Computed values

[DFT-HSE06] tetragonal Cs2AuCdI [P4/nmm], at 8 GPa: average DOS within approximately ±0.2 eV of the Fermi level = 0.116 states/eV per atom
[DFT-r2SCAN] rhombohedral V3Mo3Ni2 [R32] (remark: doubtful): S-wave velocity of the polycrystalline material = 3.559 km s⁻¹, Debye temperature Θ_D from the average sound velocity = 497.6 K